First-principles data

DD-PBE0 on HSE06 geometries gives the complex formed by interstitial C and Mg on a lattice site (Cᵢ–Mg_C) in cubic diamond (carbon) (charge -1, spin 1/2, about Cs symmetry, nucleus: C with 4 C at 1.41 to 1.60 Å and 1 Mg at 2.31 Å, 1.41 Å from the atom with the most spin) an isotropic ¹³C hyperfine coupling constant of -25.5 MHz, a ¹³C anisotropic hyperfine parameter b (A∥ = a + 2b) of -1.10 MHz and a local spin population from Voronoi analysis of -0.001 electrons.
r2SCAN on HSE06 geometries gives Pt incorporated on the Si sublattice (Pt_Si) in 4H-silicon carbide (4H polytype, charge 0, spin 1, on the hexagonal site of Si, about Cs symmetry, nucleus: C with 4 Si at 1.88 to 1.89 Å, 4.75 Å from the atom with the most spin, mean of 2 alike) (remark: the ground state is unsure; in a test radical the isotropic part was over 25% off the all-electron value) an isotropic ¹³C hyperfine coupling constant of 7.40 MHz and a ¹³C anisotropic hyperfine parameter b (A∥ = a + 2b) of 1.13 MHz.